HoAgF₄ (I4₁/amd) by DFT-r2SCAN => formation energy -3.36 eV/atom
CrVN2 (P63/mmc) by DFT-r2SCAN => formation energy -1.03 eV/atom
Cs₂AuF₅ (P4/mmm) by r2SCAN+rVV10 => formation energy -2.17 eV/atom
Th₂CN (I4₁/amd) by DFT-r2SCAN => formation energy -1.10 eV/atom
Ti3Zn2B5 (Cmcm) by DFT-PBE => formation energy -0.79 eV/atom
LiCrGeO₄ (Imma) by DFT-r2SCAN => formation energy -2.17 eV/atom
KVWCl₆ (R3) by r2SCAN+U+rVV10 => formation energy -1.52 eV/atom
Ac3Pt4Ge4 (Pmmm) by DFT-r2SCAN => formation energy -1.06 eV/atom
Li₃AlP₂ (Ibam) by DFT-r2SCAN => formation energy -0.79 eV/atom
SrGeN2 (P21/c) by DFT-PBE => formation energy -0.51 eV/atom
AuMo2S4Br (Pmc21) by r2SCAN+rVV10 => formation energy -0.74 eV/atom
BaMgAg (Pnma) by DFT-PBE => formation energy -0.23 eV/atom
Ni₂ScSbO₆ (R3) by r2SCAN+rVV10 => formation energy -2.06 eV/atom
Lu3TaO7 (P-1) by r2SCANh => formation energy -3.69 eV/atom
Sm2ZrN3 (P-3m1) by DFT-PBE => formation energy -1.55 eV/atom
CsTaF6 (R-3) by PBE0 => formation energy -3.44 eV/atom